ωB97M-V//r2SCAN+rVV10 gives SiH2Me2 adsorbed on α-cristobalite SiO2(101) with 4.9 single silanols per nm² (molecularly adsorbed at 0.61 per nm²) (remark: the same calculation in r2SCAN+rVV10 missed its lab check) an adsorption energy (negative if bound) of -0.40 eV.
HSE06-D3(BJ)//r2SCAN+rVV10 gives the reaction Hf(CH3COO)2* + CH3COOH(g) → Hf(CH3COO)3* + H* (on O) at a top Hf atom (originally bonded to 6 O) on pristine monoclinic HfO2(-111) (periodic surface cell, 1.31 nm² in area) (remark: not checked against measurements; a state may be metastable) a reaction energy of the ligand's uptake of -1.88 eV.
r2SCAN+rVV10 predicts that dichlorobis(cyclopentadienyl)hafnium adsorbed on Si(100)-2×1:H, with a single H on every dimer atom (1.18 nm² of surface per supercell) (remark: not checked against measurements) has a molecular adsorption energy (negative if bound) of -0.55 eV.
r2SCAN on r2SCAN+rVV10 geometries predicts that a Cl atom (bonded to Si; one of 2 alike) of intact adsorbed SiCl4 on clean C54-TiSi2(001) (adsorbed at a surface density of 0.64 × 10¹⁴ per cm²) (remark: the thin slab distorts; the surface is metastable, as it has a lower form; at best metastable, as a reacted form is lower; a charge-transfer final state, so the main line may lie higher) has a Bader charge of Cl (with the core hole, counting its charge) of -0.13 e and an adsorbate's gain of Bader electrons with the core hole (which overstates the charge transfer) of 0.90.
r2SCAN ΔSCF on r2SCAN+rVV10 geometries predicts that a surface O atom (bonded to 3 Ru, and to Mo of the adsorbate; 0.4 Å above the adsorbate-free surface's top heavy atom) beside the adsorbed product of the step MoO2Cl2 → MoO2Cl* + Cl* on (2×2)-O_hcp/Ru(0001) at θ_O = 0.25 (adsorbed at a surface density of 0.99 × 10¹⁴ per cm²) (remark: its lab check passed, but had no case like this; the product may have lower forms) has a core-level O 1s binding energy (from the Fermi level, calibrated to one measured line) of 530.44 eV.
ωB97M-V//ωB97X-D3(BJ) predicts that the protonolysis reaction SiH(CH3)3(g) + HCl(g) → SiCl(CH3)3(g) + H2(g) has a Eckart tunneling factor at the highest transition state (100 °C) of 1.3, a Eckart tunneling factor at the highest transition state (200 °C) of 1.2, a Eckart tunneling factor at the highest transition state (300 °C) of 1.1 and a Eckart tunneling factor at the highest transition state (400 °C) of 1.1.
HSE06 on r2SCAN geometries gives an O atom (neighbours Ga at 1.85 Å (which has 4 O), In at 2.12 Å (6 O), In at 2.13 Å (3 O); 3.08 Å from the defect) at an O vacancy (charge +1; the missing O was bonded to 1 In and 2 Ga; nearest metals In at 1.7 Å, Ga at 2.0 Å, Ga at 2.0 Å, Ga at 3.6 Å and Ga at 3.8 Å) in amorphous oxide with a metal composition of In:Ga:Zn = 1:2:1 (remark: a learned potential made the glass; this form is never the stable one in HSE06) a net s spin on the atom (in its PAW sphere) of 0.004 electrons and a net p spin on the atom (in its PAW sphere) of 0.052 electrons.
HSE06 + Boltzmann transport with a constant mean free path predicts that LaCu4P3 in P4/nmm (relaxed using the r2SCAN functional) (remark: not checked against measurements) has a transverse orbital magnetoresistance Δρ/ρ (averaged over three axes, with field times mean free path at 100 T nm) of 4.3 %, a transverse orbital magnetoresistance Δρ/ρ (averaged over three axes, with field times mean free path at 1000 T nm) of 73 %, a longitudinal orbital magnetoresistance Δρ/ρ (averaged over three axes, with field times mean free path at 100 T nm) of 1.2 % and a longitudinal orbital magnetoresistance Δρ/ρ (averaged over three axes, with field times mean free path at 1000 T nm) of 11 %.
rev-vdW-DF2 predicts that SiH3CH2CHCH2 adsorbed at the Ni-terminated (100) face of δ-Ni2Si, with axes b < a < c has a shortest bond from adsorbate C to surface Ni of 2.06 Å, a shortest bond from adsorbate Si to surface Ni of 2.27 Å, a shortest bond from adsorbate H to surface Ni of 1.55 Å, a longest C-C bond length within the adsorbate of 1.51 Å, a C-Si bond length within the adsorbate of 1.91 Å and a longest Si-H bond length within the adsorbate of 1.79 Å.
LAK on r2SCAN geometries gives an In atom (bonded to 6 O; 3.29 Å from the defect) at interstitial H (charge -1; as H on metal; nearest metals Zn at 1.7 Å, In at 2.0 Å, Zn at 2.7 Å, In at 2.8 Å and In at 3.2 Å) in indium zinc oxide (amorphous, 2 In per 1 Zn) (remark: such values missed their lab check, which had only other elements; a learned potential made the glass; usually not the lowest form at this charge) a quadrupole coupling C_Q of ¹¹⁵In of 111 MHz.
ωB97M-V//r2SCAN+rVV10 predicts that trifluoroacetylacetone (enol) adsorbed on Si0.5Ge0.5(100)-(2×1), with one H on each dimer atom (coverage 0.82 per nm², intact) (remark: not checked against measurements; one random arrangement of the alloy; at best metastable, as a reacted form is lower in r2SCAN+rVV10) has an adsorption energy (negative if bound) of -0.53 eV.
r2SCAN + spin-orbit coupling gives HfAg in P4/nmm (relaxed using the r2SCAN functional) a mean Fermi velocity of 5.36 ×10⁵ m/s.